formula	system	method	remark	result
N on Si's site near the interface of pseudomorphic Si0.75Ge0.25 on Si(001)	7.2 Å into the Si from interface 1, at a site bonded to 4 Si	HSE06	one site in one model; this method missed its lab check	transition level above valence band of Si0.75Ge0.25 (+1/0) 0.19 eV; transition level below conduction band of Si0.75Ge0.25 (+1/0) 0.72 eV; transition level above valence band of Si (+1/0) 0.46 eV; transition level below conduction band of Si (+1/0) 0.67 eV; transition level above valence band of Si0.75Ge0.25 (0/-1) 0.63 eV; transition level below conduction band of Si0.75Ge0.25 (0/-1) 0.28 eV
an O vacancy near the interface of nitrided SiO2 on Si0.75Ge0.25(110) strained to Si	3.4 Å into the amorphous SiO2 from interface 1, at a site bonded to 2 Si	r²SCAN	one site in one model; one charge is only metastable; the same calculation in HSE06 missed its lab check	transition level above valence band of Si0.75Ge0.25 (+2/+1) -0.50 eV; transition level above valence band of Si0.75Ge0.25 (+2/0) -1.27 eV; transition level above valence band of Si0.75Ge0.25 (+1/0) -2.04 eV
O at an interstitial site near the interface between HfO2/SiO2 and strained Si0.75Ge0.25(001) (in-plane lattice parameter of Si)	0.0 Å into the Si0.75Ge0.25 from interface 1, the upper (001) face of Si0.75Ge0.25 against SiO2, bonded to 2 Si at charge 0, bonded to 2 Si at charge -2	r²SCAN	one site in one model; one charge is only metastable; its rebonding leaves an atom further out short of a bond; not converged with the cell's size; the same calculation in HSE06 missed its lab check	transition level above valence band of Si0.75Ge0.25 (-1/-2) 0.77 eV